monoclinic C$_6$H$_8$Cl$_2$N$_2$Ni [P2/c] / LAK / m$_e$* 2.16 m0
orthorhombic PbCO$_3$ [Pmmn], at 4 GPa / HSE06+BSE / E$_B$ of the lowest-lying direct exciton 0.705 eV / index of refraction n at a wavelength of 589 nm accounting for electron-hole attraction 2.282 [expt.: PbCO3 (cerussite, Pnma) at ambient pressure: refractive index 1.986 (single crystal, at 589 nm, mean of the principal indices)]
BaBiO3 [Pm-3m], at 3 GPa / HSE06 / calculated band gap 0.0 eV
orthorhombic PdNbSi [Pnma], +2.4% (010) biaxial strain / PBEsol / N(E) within ~0.4 eV of E$_F$ 0.555 states/eV per atom / E$_{strained}$ − E$_{unstrained}$ 11.39 meV per atom / average in-plane stress (tensile positive) 4.776 GPa